Computed values

cubic SrCu₃Sn₄O₁₂ (space group No. 204) by HSE (remark: with a line 72% as strong at 421 cm⁻¹) -> position of the strongest Raman peak (HSE06) 502 cm^-1
NiAsO3 (space group P-31m) by HSE -> position of the strongest Raman peak (HSE06) 852 cm^-1, HSE06 differential Raman cross section per unit volume of the most intense peak above 50 cm⁻¹ 584.2 10⁻⁹ per cm and steradian, HSE06 differential Raman cross section per unit volume summed over all non-LO lines above 50 cm⁻¹ 1293.6 10⁻⁹ per cm and steradian, area of the most intense Raman band as a percentage of the total spectral area (HSE06) 45 %, frequency of the highest optical mode at Γ calculated with the HSE06 hybrid functional, neglecting LO–TO splitting 852 cm^-1
karrooite (MgTi₂O₅) (space group No. 63) by HSE (remark: with a line 73% as strong at 632 cm⁻¹) -> position of the strongest Raman peak (HSE06) 159 cm^-1
BaCu3Sn4O12 (space group Im-3) by HSE (remark: with a line 96% as strong at 508 cm⁻¹) -> position of the strongest Raman peak (HSE06) 479 cm^-1